{"compound": "AgLuS2", "space_group": "I4_1md, no. 109", "method": "r²SCAN", "formation enthalpy [eV/atom]": -1.49}
{"compound": "CsAlI4", "space_group": "P212121", "method": "r²SCAN", "formation enthalpy [eV/atom]": -1.19}
{"compound": "HMn2O6Sc", "space_group": "Cm, no. 8", "method": "r²SCAN", "formation enthalpy [eV/atom]": -2.35}
{"compound": "AlO6SbSr2", "space_group": "Cmcm, no. 63", "method": "r²SCAN", "formation enthalpy [eV/atom]": -2.76}
{"compound": "Fe2HNi2", "space_group": "P4/mmm, no. 123", "method": "GGA-PBE", "formation enthalpy [eV/atom]": -0.01}
{"compound": "huntite-type yttrium gallium borate", "method": "HSE", "formation enthalpy [eV/atom]": -2.48}
{"compound": "TbDyO2Cl2", "space_group": "Pmma", "method": "GGA-PBE", "formation enthalpy [eV/atom]": -3.09}
{"compound": "BC2U3", "space_group": "C2/m, no. 12", "method": "r²SCAN", "formation enthalpy [eV/atom]": -0.29}
{"compound": "ScTa2B6", "space_group": "R-3m", "method": "GGA-PBE", "formation enthalpy [eV/atom]": -0.85}
{"compound": "quaternary Heusler CoFeMnSi", "method": "r2SCAN+rVV10", "formation enthalpy [eV/atom]": -0.33}
{"compound": "GaLi3P2", "space_group": "P-4m2, no. 115", "method": "r2SCAN+rVV10", "formation enthalpy [eV/atom]": -0.71}
{"compound": "Ca4Ta2O9", "space_group": "P-3c1", "method": "r²SCAN", "formation enthalpy [eV/atom]": -3.33}